Crystal, Symmetry, System, Functional, Remark, Result
MgZnS2, Pmc21, "Zn on S's site, site 2a at 0 0.17 0.39, in the growth that favours it most", r2SCAN with HSE06 band edges, further charges may be stable, formation energy E_f of the defect with charge +2 for a Fermi level at the top of the valence band -1.07 eV; formation energy E_f of the defect with charge +1 for a Fermi level at the top of the valence band 0.93 eV; formation energy E_f of the defect with charge 0 for a Fermi level at the top of the valence band 3.49 eV; formation energy E_f of the defect with charge -1 for a Fermi level at the top of the valence band 6.85 eV; formation energy E_f of the defect with charge -2 for a Fermi level at the top of the valence band 10.90 eV
karrooite (MgTi2O5), Cmcm, "(001) surface, ending in half a plane of MgO over O, from the bulk band edges", HSE06, -, E_vac − E_CBM 2.59 eV
distorted inverse spinel LiCuVO4, -, "(001) surface, top layer half a plane of Li, then 2 O, from the bulk band edges", r2SCAN, -, valence band maximum below the vacuum level 6.54 eV
LiTa3O8, C2/c, "O vacancy, site 8f at 0.15 0.05 0.06", r2SCAN with HSE06 band edges, further charges may be stable, "zero-phonon line for hole capture in charge state +1 3.83 eV; E_rel (h⁺ capture at q = +1) 1.41 eV; avg. phonon energy (h⁺ capture at q = +1) 59 meV; Huang–Rhys factor S (lower bound, hole capture, q = +1) 24.1; classical activation energy for non-radiative capture of a hole by the defect with charge +1 1.04 eV; luminescence peak if a centre of charge +1 captures a hole radiatively 2.42 eV"
baddeleyite (ZrO2), -, hafnium–gallium complex (Hf_{Zr}–Ga_{Zr}), HSE06, the host may rearrange around Ga_Zr–Hf_Zr(+1), total spin moment for q = +1 2 μB
tetragonal Ag2CuAsSe4, "I-4, #82", "(110) surface, top layer Se, then AgCu", r2SCAN+rVV10, -, WF 5.73 eV
theta-Al2O3, "C2/m, #12", nitrogen on the oxygen site (N_{O}), HSE06, -, (2+/3+) thermodynamic transition level above the valence band edge 0.41 eV; (2+/3+) thermodynamic transition level below the conduction band edge 6.16 eV; (+/2+) thermodynamic transition level above the valence band edge 0.57 eV; (+/2+) thermodynamic transition level below the conduction band edge 6.00 eV; (0/+) thermodynamic transition level above the valence band edge 1.30 eV; (0/+) thermodynamic transition level below the conduction band edge 5.27 eV
rhombohedral Sb2Te2S, "R-3m, #166", "(01-111) surface, top layer Te, then Sb", r2SCAN+rVV10, -, surface energy 0.30 J/m²
triclinic SrP15, "P-1, #2", "(1-10) surface, top layer half a plane of Sr, then P", r2SCAN+rVV10, -, surface energy 0.38 J/m²
BeSiP2, I-42d, P vacancy, r2SCAN with HSE06 band edges, -, unpaired electron count at charge +1 0.00; unpaired electron count at charge 0 1; unpaired electron count at charge -1 0.00
tetragonal Sr2MgMoO6, "I4/m, #87", "oxygen monovacancy (V_{O}), site 8h at 0.22 0.29 0, in the growth that favours it most", r2SCAN with HSE06 band edges, further charges may be stable, formation energy E_f of the defect with charge +2 for a Fermi level at the top of the valence band -5.06 eV; formation energy E_f of the defect with charge +1 for a Fermi level at the top of the valence band -2.50 eV
orthorhombic ZnInGaO4, "Cmcm, #63", -, r2SCAN, -, nearest-neighbour bond length d(Ga–O) 1.82 Å; nearest-neighbour bond length d(Zn–O) 1.91 Å; nearest-neighbour bond length d(In–O) 2.12 Å
tetragonal Rb2CdCl4, "I4/mmm, #139", "(101) surface, top layer half a plane of Cl, then Rb", r2SCAN+rVV10, -, isotropic surface stress f (tensile positive) -0.1 N/m
orthorhombic Os2Si3, "Pbcn, #60", "antimony on the silicon site (Sb_{Si}), site 8d at 0.13 0.4 0.4", HSE06, -, (0/+) thermodynamic transition level above the valence band edge 1.42 eV; (0/+) thermodynamic transition level below the conduction band edge 0.00 eV
monoclinic YSbSe3, "P2_1/m, #11", interstitial antimony (Sb_{i}), HSE06, further charges may be stable, (0/3+) thermodynamic transition level above the valence band edge 0.68 eV; (0/3+) thermodynamic transition level below the conduction band edge 0.66 eV; (-/0) thermodynamic transition level above the valence band edge 0.87 eV; (-/0) thermodynamic transition level below the conduction band edge 0.46 eV
orthorhombic InAsS3, "Cmc2_1, #36", arsenic monovacancy (V_{As}), HSE06, -, (3-/-) thermodynamic transition level above the valence band edge 0.64 eV; (3-/-) thermodynamic transition level below the conduction band edge 0.86 eV
SrY2Si3O10, P-1, "Mg on Y's site, site 2i at 0.34 0.24 0.69, in the growth that favours it most", r2SCAN with HSE06 band edges, further charges may be stable, defect formation energy at mid-gap -0.07 eV
rhombohedral Mn3TeS8, "R-3m, #166", "(0001) surface, top layer 4 S, then Mn3Te", r2SCAN+rVV10, -, surface energy 0.17 J/m²
monoclinic Ba2B2O5, "P2_1/c, #14", "(001) surface, top layer O, then Ba, from the bulk band edges", HSE06, -, E_vac − E_CBM -0.23 eV
CaAu2O4, I41/a, "C on O's site, in equilibrium with the phases into which the crystal would decompose", r2SCAN with HSE06 band edges, -, defect formation energy at mid-gap 7.08 eV
SrAu2SnSe4, I222, "Al on Sn's site, in the growth that favours it most", r2SCAN+rVV10 with HSE06 band edges, -, defect formation energy at mid-gap -0.22 eV
orthorhombic Cd3Zn2TeSe4, "Imm2, #44", "(100) surface, top layer Cd3Zn2TeSe4, then Cd3Zn2TeSe4", r2SCAN+rVV10, -, surface energy 0.42 J/m²
orthorhombic Ba3InGaSn2, "Imm2, #44", "(011) surface, top layer Ba, then Ba and Sn", r2SCAN, -, WF 2.44 eV
2H-VS2, "P6_3/mmc, #194", -, r2SCAN+rVV10, -, calculated band gap 0.09 eV